{"formula": "Fe6Co2Pt", "sg": "Immm", "xc": "PBEsol", "volume [Å3/atom]": 12}
{"formula": "Ca6SiGeN6", "sg": "R3", "xc": "PET-OMAD-S (machine-learned potential)", "volume [Å3/atom]": 15}
{"formula": "ordered In0.5Al0.5S", "sg": "C2/m", "xc": "SevenNet-0 (machine-learned potential)", "volume [Å3/atom]": 28}
{"formula": "Ti2S2SeTe", "sg": "Pm", "xc": "rVV10", "volume [Å3/atom]": 23}
{"formula": "Ag2CdGeS4", "sg": "I-42m", "xc": "PET-MAD-S 1.6 (machine-learned potential)", "volume [Å3/atom]": 23}
{"formula": "L12 Ni3Ge", "sg": "Pm-3m", "xc": "r2SCAN", "volume [Å3/atom]": 11}
{"formula": "Au2Cu3", "sg": "I4/mmm", "xc": "r2SCAN", "volume [Å3/atom]": 14}
{"formula": "Na2LiCoH6", "sg": "Fm-3m", "xc": "r2SCAN", "volume [Å3/atom]": 8}
{"formula": "AgCuAuI4", "sg": "C2", "xc": "GFN1-xTB (tight binding)", "volume [Å3/atom]": 33}
{"formula": "NaLiCuAs", "sg": "Ama2", "xc": "PBEsol", "volume [Å3/atom]": 18}
{"formula": "SrAgAlGa5", "sg": "P4mm", "xc": "PBEsol", "volume [Å3/atom]": 20}
{"formula": "AuClF", "sg": "C2/c", "xc": "vdW-DF3-opt2", "volume [Å3/atom]": 20}
{"formula": "AcZnPO", "sg": "P4/nmm", "xc": "PBEsol", "volume [Å3/atom]": 19}
{"formula": "YCuOSe", "sg": "P4/nmm", "xc": "HSE06", "volume [Å3/atom]": 16}
{"formula": "La2Ag4AlCdIn2", "sg": "P4mm", "xc": "r2SCAN", "volume [Å3/atom]": 24}
{"formula": "BaAg2Sb2", "sg": "P4/nmm", "xc": "PBEsol", "volume [Å3/atom]": 26}
{"formula": "Bi4P3Se", "sg": "Pm", "xc": "PBEsol", "volume [Å3/atom]": 25}
{"formula": "ordered SnS0.2Se0.8", "sg": "C2/m", "xc": "PET-MAD-S 1.6 (machine-learned potential)", "volume [Å3/atom]": 27}
{"formula": "HfNi7As2", "sg": "I4/mmm", "xc": "PET-OMAD-S (machine-learned potential)", "volume [Å3/atom]": 13}
{"formula": "MgPd2In", "sg": "P4/mmm", "xc": "r2SCAN", "volume [Å3/atom]": 17}
{"formula": "Cd8Hg2TeS3Se6", "sg": "Pm", "xc": "PET-OMAD-S+D3(BJ) (machine-learned potential)", "volume [Å3/atom]": 27}
{"formula": "Sc4Ni5Zn", "sg": "P4/mmm", "xc": "PET-OMat-S (machine-learned potential)", "volume [Å3/atom]": 15}
{"formula": "SrLaAu3", "sg": "Cmcm", "xc": "r2SCAN", "volume [Å3/atom]": 27}
{"formula": "BaY2Se3", "sg": "C2/m", "xc": "PBEsol", "volume [Å3/atom]": 26}